First-principles data

Formula, Symmetry, Case, Functional, Remark, Result
InGaZnO4 (amorphous), -, "Ga atom (neighbours O at 1.86, 1.87, 1.99 and 2.02 Å; H at 1.65 Å; nearest metal Zn at 2.93 Å; 1.65 Å from the defect) at an O vacancy holding one H (charge -1; as H on metal; the missing O was bonded to 3 In and 1 Ga; nearest metals Ga at 2.0 Å, Ga at 2.2 Å, In at 2.3 Å, In at 2.3 Å and In at 2.9 Å)", LAK ΔSCF on r2SCAN geometries, "not checked against measurements; a learned potential made the glass; metals trap two of the electrons, and in HSE06 such forms are almost never as stable as charge +1; includes a lasting rearrangement of the glass; without the cell's charged background, about 0.2 eV higher per unit of positive charge", core-level Ga 2p binding-energy shift (relative to its element's mean in the defect-free film) -0.32 eV
amorphous SiO2 surface model (OH coverage = 4.1 nm⁻²), -, "band of the twist of CH2 bonded to C and Si (mixed with the rock of CH3 bonded to C; the lower in wavenumber of 2 such; one mode per cell) at the reacting site after the step O-H* + Si(nPr)(OMe)3 → O-Si(nPr)(OMe)2* + MeOH, slab model with a cell area of 1.5 nm²", rev-vdW-DF2, "such values missed their lab check in r2SCAN+rVV10; one small patch, and a learned potential made the glass; the product may have lower forms", harmonic wavenumber 985 cm-1
CH3 adsorbed on I-precovered Ru(0001) with 5.9 I atoms per nm², -, periodic surface cell of 1.02 square nanometres, r2SCAN+rVV10//rev-vdW-DF2, the same calculation in rev-vdW-DF2 missed its lab check on clean surfaces, adsorption energy (negative if bound) -1.99 eV; change in adsorption energy from the clean surface (positive if weaker) 0.47 eV
m-HfO2, -, "nitrogen interstitial, charge -1, on the O site with 3 Hf at 2.04 to 2.14 Å, atom: O with 1 N at 1.51 Å and 3 Hf at 2.20 to 2.30 Å, 1.5 Å from the defect", PBEsol ΔSCF on r2SCAN geometries, such values missed their lab check, core-level O 1s binding-energy shift (relative to the same site in the perfect crystal) 1.23 eV; core-level O 1s binding-energy shift (relative to the mean over O's sites in the perfect crystal) 0.99 eV
Mo, Im-3m, -, LAK, not checked against measurements, Fermi surface area summed over both spins 47.3 Å⁻²; mean Fermi velocity 9.60 ×10⁵ m/s; density of states at the Fermi level 0.517 states/(eV atom)
"Bi(OtBu)3 adsorbed on hydroxylated α-Al2O3(0001), with 15.3 bridging OH per nm²", -, "intact molecule, surface coverage 0.73 nm^-2", ωB97M-V//r2SCAN+rVV10, not checked against measurements, adsorption energy (negative if bound) -1.81 eV
the reaction CF3C(O)CC(CF3)O* → CF2C(O)CC(CF3)O* + F* on Cu(111), -, -, harmonic transition-state theory on r2SCAN+rVV10//rev-vdW-DF2, the same calculation in rev-vdW-DF2 missed its lab check on barriers, "log10 of the forward rate constant in s⁻¹ (200 °C) 3.6; log10 of the forward rate constant in s⁻¹ (300 °C) 5.3; log10 of the forward rate constant in s⁻¹ (400 °C) 6.5; log10 of the backward rate constant in s⁻¹ (300 °C, per site at unit coverages) 7.4"
wurtzite ZnO, P63mc, "vacancy of Zn, charge +1, spin 3/2, about C3v symmetry, nucleus: Zn with 4 O at 1.94 to 2.00 Å, 2.0 Å from the atom with the most spin, mean of 6 alike", r2SCAN on HSE06 geometries, -, quadrupole coupling eQVzz/h of ⁶⁷Zn 12.9 MHz; net spin on the atom (in its Voronoi cell) 0.012 electrons